Simulation summary

Formula & Space group & Case & Functional & Remark & Result \\
\hline
reaction Ru(CH2CHCHCH2)(PhEt)* → Ru(CH2CHCHCH)(PhEt)* + H* on Ru(10-15) precovered with 5.9 O per nm² & - & 1.69 nm² cell, PhEt: ethylbenzene & optB88-vdW//rev-vdW-DF2 & the same calculation in rev-vdW-DF2 missed its lab check on clean surfaces' barriers; the layer rearranges into a higher form than its reference, and a lower one may exist; the search may have missed a lower arrangement of the layer & E$_a$ from the adsorbed reactant 0.70 eV; transition-state energy relative to the gas-phase reactant -2.27 eV \\
IrAl & Pm$\bar{3}$m & cobalt diffusion by exchange with a vacancy, on Ir's site, paired with a vacancy of Ir & RPBE on r2SCAN geometries & not checked against measurements; an upper bound; activation energies built on it missed their lab check & migration barrier in all three dimensions 4.21 eV; highest saddle-point energy for solute jumps, relative to the most stable solute–vacancy pair 2.95 eV \\
Si/Ti-terminated TiSi(210) with one Ti atom 0.8 Å below the surface replaced by Pd & - & axes b < c < a & r2SCAN+rVV10 on rescaled rev-vdW-DF2 geometries & the same calculation in rev-vdW-DF2 missed its lab check on pure metals & Pd-for-Ti substitution energy vs. solid palladium and titanium 0.99 eV; energy change on moving the impurity to this site from an equivalent site 5.1 Å below the surface -0.94 eV \\
OH-terminated a-InGaZnO$_4$, reconstructed, then dosed with HCl at 3.4 nm⁻² & - & recoil ejection of ZnCl from the surface, kick along the outward normal to the group ZnCl as a whole, which has 2 Zn-O bonds to the surface and whose Zn lies 1.08 Å below the highest atom, 1.16 nm² cell at 0 K & HSE06 on r2SCAN geometries & not checked against measurements; a learned potential made the glass & neutral ZnCl removal energy at frozen geometry 6.26 eV \\
adsorbate-free Ta(110) & - & surface Ta atom (bonded to 10 Ta, and to B of the adsorbate; level with the adsorbate-free surface's top heavy atom) beside the adsorbed product of the step BCl3 → BCl2* + Cl*, coverage 0.81 per nm² & r2SCAN+rVV10 & the product may have lower forms & smallest bonded Ta–Ta distance 2.80 angstrom; maximum bond distance r$_{max}$(Ta–Ta) 3.28 angstrom; bond length between surface Ta and adsorbate B 2.22 angstrom \\
the first transition state in the aqueous oxidation of the Si-H bond of Si(SiH3)F2-H (a cluster model of silicon) by H2O2 with HF & - & 3 further explicit waters, etchant at 1 mol/L, its parts already together, multistep oxidation; at this point: Si-O forms and H transfer & ωB97M-V/SMD//B3LYP-D4 & - & Wiberg index of the scissile Si–H bond to the leaving group 0.85; central Si atomic charge (IAO) 1.31 e; charge of the departing H atom in the intrinsic atomic orbital basis -0.21 e; Si-O WBO (bond being formed) 0.40 \\
decomposition of chemisorbed or physisorbed Al(CH$_3$)ClF to surface-bound Al(CH$_3$)Cl and F on Al/Ru-terminated RuAl(110) & - & - & r2SCAN+rVV10//rev-vdW-DF2 & the same calculation in rev-vdW-DF2 missed its lab check; no saddle was found on the path; the slab's lower magnetic state isn't used; the top lies below the separated reactants or products & maximum energy along the proposed reaction path, relative to the adsorbed reactant 0.45 eV; maximum energy along the proposed reaction path, relative to the gas-phase reactant -1.76 eV \\
one oxygen atom introduced into the amorphous Ru$_{50}$Zr$_{50}$ structure & - & in one cell, at the highest saddle of the easiest endless path, with nearby atoms Zr 2.07, Zr 2.10, Ru 2.11, Ru 2.13 Å away, without zero-point energy & DFT-r2SCAN & not checked against measurements; for H in metallic glasses such barriers are mostly above the measured ones; a learned potential made the glass & activation energy for permeation per atom relative to triplet O$_2$ gas -3.04 eV; activation energy for diffusion 1.90 eV \\
monoclinic ZrO$_2$ & - & Mg$_{Zr}$-V$_{O}$ pair, charge -1, spin 1/2, on the O site with 3 Zr at a mean 2.09 Å, about C1 symmetry, nucleus: O with 3 Zr at 2.09 to 2.24 Å and 1 Mg at 2.36 Å, 4.46 Å from the atom with the most spin & DFT-HSE06 & - & ¹⁷O principal hyperfine coupling constant (smallest in magnitude) -4.74 MHz; ¹⁷O principal hyperfine coupling constant (middle by magnitude) -5.15 MHz; ¹⁷O A-tensor eigenvalue of largest magnitude -16.6 MHz; core correction A$_{1c}$ to the ¹⁷O Fermi-contact hyperfine coupling 2.52 MHz \\
ferroelectric o-phase (Pca21) Hf$_{0.5}$Zr$_{0.5}$O$_2$ (001) layer between two grounded W (110) contacts & - & 8 cation planes thick, ordered alloy, bcc W strained to fit the film, abrupt single-domain model, polarization counted from cubic fluorite, with V in place of all the outermost cations and 1/2 O added for each outermost cation at its top interface, polarized toward the top interface & r2SCAN+rVV10 & not checked against measurements; sensitive to spin & D (mid-film) 64.5 μC/cm² \\
h-BN & - & Be$_{B}$-V$_{N}$ pair, at the measured lattice, charge +1, spin 1/2, about Cs symmetry, nucleus: B with 3 N at 1.43 to 1.48 Å, 2.38 Å from the atom with the most spin, mean of 2 alike & DFT-HSE06 & this charge is never the stable one & nuclear quadrupole coupling constant of ¹¹B 3.58 MHz; electric field gradient asymmetry parameter 0.30; net spin within the atom's Voronoi cell 0.010 electrons; net s-electron spin within the atom's projector augmented-wave sphere 0.002 electrons; p-projected spin magnetization within the atom's PAW sphere 0.008 electrons \\
C & Fd-3m & N on C's site next to O on C's site, charge 0, spin 1/2, about Cs symmetry, nucleus: C with 4 C at 1.53 to 1.55 Å, 2.33 Å from the atom with the most spin & r2SCAN on HSE06 geometries & in a test radical the isotropic part was over 25% off the all-electron value & carbon-13 contact hyperfine coupling 31.7 MHz; axial component b of the carbon-13 hyperfine tensor (A∥ = a + 2b) 3.06 MHz \\
gaseous WF5(NH2) & - & name: amidopentafluorotungsten & binary-encounter-Bethe (BEB) theory on G0W0 levels//ωB97X-D3(BJ) & not checked against measurements & σ$_{max}$ (total electron-impact ionization) 12.4 Å²; energy of the electron-impact ionisation cross-section maximum 109 eV \\
reaction Ti(N(CH3)2)2Cl2* → Ti(N(CH3)2)Cl2* + N(CH3)2* on Si-terminated C54-TiSi2(111) precovered with 7.3 CH3 per nm² & - & 1.36 nm² cell & rev-vdW-DF2 & this method missed its lab check on clean surfaces' barriers; the layer has a lower arrangement that the search missed; the surface itself rearranges; counts from the reactant's rearranged layer; the top may be too high, as its layer is in a higher form than the reactant's; may include a further rebuilding of the surface; a lower path, on which other bonds change too, may exist; it binds differently on the clean surface & ΔE$_a$,app (covered − clean), with gas-phase reference states 4.25 eV \\
SiHCl$_3$* → SiHCl$_2$* + Cl* step on PtSi(011) with Si termination, axes b < a < c, and 5.1 F per nm² preadsorbed & - & 1.58 nm² cell & RPBE//rev-vdW-DF2 & not checked against measurements; the surface itself rearranges; the layer rearranges into a higher form than its reference, and a lower one may exist & surface reaction energy ΔE, each adsorbate in its own cell 0.84 eV \\
reactant complex of the gas-phase abstraction Rh(MeCp)(chd) + F → Rh(cyclo[CH2CHCHCHCHCH])(MeCp) + HF & - & doublet; chd: 1,3-cyclohexadiene & ωB97M-V//ωB97X-D3(BJ) & not checked against measurements & enthalpy at 298 K with respect to the infinitely separated reactants -243.5 kJ/mol \\